Simulation summary

product complex of the gas-phase silylation Cu(iPr-amd) + SiHCl3 → Cu(SiCl3) + HiPr-amd, singlet; HiPr-amd: N,N'-diisopropylacetamidine, iPr-amd: N,N'-diisopropylacetamidinate; ωB97X-D3(BJ); Cu-N distance (bond that the reaction breaks) 1.96 Å; Cu-N Mayer bond order (bond that the reaction breaks) 0.55; H-Si distance (bond that the reaction breaks) 5.93 Å; H-Si Mayer bond order (bond that the reaction breaks) 0.00; Cu-Si distance (bond that the reaction forms) 2.23 Å; Cu-Si Mayer bond order (bond that the reaction forms) 0.98